formula & symmetry & system & functional & remark & result \\
\hline
rubidium titanyl phosphate & Pna21 & Ta on the Ti site, site 4a at 0.13 0.5 0.57 & r2SCAN with HSE06 band edges & further charges may be stable; Its formation energy is below zero at every Fermi level, so either the crystal takes up this defect in bulk, or a competing phase that would limit it isn't listed & unpaired electrons (charge +1) 0.00; unpaired electrons (charge 0) 1 \\
barium ditelluride & I4/mcm & Sb on the Te site & r2SCAN+rVV10 with HSE06 band edges & - & unpaired electrons (charge 0) 1; unpaired electrons (charge -1) 0.00 \\
CaZrV2O8 & I-4m2 & V vacancy, site 2b at 0 0 0.5 & r2SCAN with HSE06 band edges & - & unpaired electrons (charge +3) 2; unpaired electrons (charge +2) 1; unpaired electrons (charge -1) 0.00; unpaired electrons (charge -2) 1; unpaired electrons (charge -3) 0.00; unpaired electrons (charge -5) 0.00 \\
Cu6TaNbSe8 (copper tantalum niobium selenide) & F-43m & missing Ta atom & r2SCAN with HSE06 band edges & further charges may be stable & unpaired electrons (charge +1) 0.00; unpaired electrons (charge 0) 1; unpaired electrons (charge -1) 2; unpaired electrons (charge -2) 3 \\
KZn4P3 (potassium zinc phosphide) & R-3m & K self-interstitial & r2SCAN with HSE06 band edges & further charges may be stable & unpaired electrons (charge +1) 0.00; unpaired electrons (charge 0) 1 \\
InSbSe & Pm & N on Se's site, site 1a at 0.6 0 0.86 & r2SCAN+rVV10 with HSE06 band edges & - & unpaired electrons (charge 0) 1; unpaired electrons (charge -1) 0.00 \\
Sr2TaN3 (strontium tantalum nitride) & C2/c & O on the N site, site 8f at 0.17 0.34 0.37 & r2SCAN with HSE06 band edges & - & unpaired electrons (charge +1) 0.00; unpaired electrons (charge 0) 1; unpaired electrons (charge -1) 0.00 \\
sinoite (disilicon dinitride oxide) & - & Mo interstitial defect & r2SCAN with HSE06 band edges & further charges may be stable & unpaired electrons (charge +3) 1; unpaired electrons (charge +2) 2; unpaired electrons (charge 0) 2; unpaired electrons (charge -1) 1; unpaired electrons (charge -3) 1 \\
ordered Hf0.25Zr0.75O2 & P1 & N on the O site, site 1a at 0.34 0.36 0.4 & r2SCAN with HSE06 band edges & further charges may be stable & unpaired electrons (charge +3) 0.00; unpaired electrons (charge +2) 1; unpaired electrons (charge +1) 0.00; unpaired electrons (charge 0) 1; unpaired electrons (charge -1) 0.00 \\
ordered Hg0.5Cd0.5O & C2/m & Cd self-interstitial & r2SCAN with HSE06 band edges & further charges may be stable; The perfect crystal gains by a distortion that a defect or a carrier set off in the larger supercell, so it is probably unstable at 0 K, and these numbers are for the undistorted form & unpaired electrons (charge +2) 0.00; unpaired electrons (charge +1) 1; unpaired electrons (charge 0) 0.00 \\
Ca2ZrO4 (calcium zirconium oxide) & Pbam & F on the O site, site 4h at 0.14 0.81 0.5 & r2SCAN with HSE06 band edges & further charges may be stable & unpaired electrons (charge +1) 0.00; unpaired electrons (charge 0) 1 \\
Ba2GaGeN & P21/m & Ge-on-N antisite defect & r2SCAN+rVV10 with HSE06 band edges & - & unpaired electrons (charge +1) 0.00; unpaired electrons (charge 0) 1; unpaired electrons (charge -1) 0.00 \\
orthorhombic arsenic(V) oxide & - & missing As atom, site 4a at 0.12 0.65 0.9 & r2SCAN with HSE06 band edges & further charges may be stable & unpaired electrons (charge +1) 0.00; unpaired electrons (charge 0) 1; unpaired electrons (charge -1) 0.00; unpaired electrons (charge -3) 0.00; unpaired electrons (charge -4) 1 \\
Na3BP2 & P21/c & C on the P site, site 4e at 0.45 0.06 0.73 & r2SCAN with HSE06 band edges & further charges may be stable & unpaired electrons (charge 0) 1; unpaired electrons (charge -1) 0.00 \\
TlBiS2 & R-3m & S on Bi's site & r2SCAN+rVV10 with HSE06 band edges & - & unpaired electrons (charge +1) 0.00; unpaired electrons (charge 0) 1; unpaired electrons (charge -1) 0.00 \\
AgCuAl2Te4 (silver copper aluminum telluride) & I-4 & Mn on the Cu site & r2SCAN+rVV10 with HSE06 band edges & - & unpaired electrons (charge +1) 5; unpaired electrons (charge 0) 4 \\
Cu2HfTe3 (copper hafnium telluride) & C2/m & Hf self-interstitial & r2SCAN with HSE06 band edges & further charges may be stable & unpaired electrons (charge +3) 1 \\
Hg2Ge2AsP3 & C2 & vanadium on the Ge site & r2SCAN with HSE06 band edges & - & unpaired electrons (charge 0) 1; unpaired electrons (charge -1) 2 \\
karrooite (magnesium dititanate) & - & Mg self-interstitial & r2SCAN with HSE06 band edges & further charges may be stable & unpaired electrons (charge +2) 0.00; unpaired electrons (charge +1) 1 \\
indium tellurate & P321 & F on the O site, site 6g at 0.13 0.59 0.27 & r2SCAN with HSE06 band edges & further charges may be stable & unpaired electrons (charge +1) 0.00; unpaired electrons (charge 0) 1 \\
Y4Ga2O9 (yttrium gallium oxide) & P21/c & Ga-on-Y antisite defect, site 4e at 0.27 0.1 0.8 & r2SCAN with HSE06 band edges & further charges may be stable & unpaired electrons (charge +1) 1; unpaired electrons (charge 0) 0.00 \\
NdMoO4Br & P-1 & Br-on-O antisite defect, site 2i at 0.19 0.43 0.7 & r2SCAN with HSE06 band edges & - & unpaired electrons (charge +1) 0.00; unpaired electrons (charge 0) 1 \\
silicon diselenide & P21/c & N on the Se site, site 4e at 0.42 0.17 0.4 & r2SCAN+rVV10 with HSE06 band edges & further charges may be stable & unpaired electrons (charge 0) 1; unpaired electrons (charge -1) 0.00 \\
rhombohedral gallium trifluoride & - & O on the F site & r2SCAN with HSE06 band edges & - & unpaired electrons (charge +1) 2; unpaired electrons (charge 0) 1; unpaired electrons (charge -1) 0.00 \\
BaY4Si5O17 & P21/m & Y-on-Ba antisite defect & r2SCAN with HSE06 band edges & - & unpaired electrons (charge +1) 0.00; unpaired electrons (charge 0) 1 \\
Ca4(CN2)N2 & Pnma & Li interstitial defect & r2SCAN with HSE06 band edges & - & unpaired electrons (charge +1) 0.00; unpaired electrons (charge 0) 1 \\
Rb3Pr3P4S16 & P-1 & Rb self-interstitial & r2SCAN+rVV10 with HSE06 band edges & further charges may be stable & unpaired electrons (charge +1) 0.00; unpaired electrons (charge 0) 1 \\
Pb2Ti3O8 (lead titanium oxide) & C2/m & Ti-on-Pb antisite defect & r2SCAN+rVV10 with HSE06 band edges & - & unpaired electrons (charge +2) 0.00; unpaired electrons (charge +1) 1 \\
Sr2YAlTe5 (strontium yttrium aluminum telluride) & Cmc21 & Li on the Sr site, site 4a at 0 0.12 0.36 & r2SCAN+rVV10 with HSE06 band edges & - & unpaired electrons (charge +1) 0.00; unpaired electrons (charge 0) 1; unpaired electrons (charge -1) 0.00 \\
LiTlNd2Mo4O16 & C2/c & Pb on the Tl site & r2SCAN with HSE06 band edges & further charges may be stable; Its formation energy is below zero at every Fermi level, so either the crystal takes up this defect in bulk, or a competing phase that would limit it isn't listed & unpaired electrons (charge +1) 0.00; unpaired electrons (charge 0) 1 \\
GaAl2N3 (gallium aluminum nitride) & Cm & Mg on the Ga site, site 2a at 0.33 0 0.66 & r2SCAN with HSE06 band edges & further charges may be stable & unpaired electrons (charge 0) 1; unpaired electrons (charge -1) 0.00 \\
La2Ag2O2TeSe & P4mm & Se vacancy & r2SCAN with HSE06 band edges & - & unpaired electrons (charge +2) 0.00; unpaired electrons (charge +1) 1; unpaired electrons (charge 0) 0.00; unpaired electrons (charge -1) 1 \\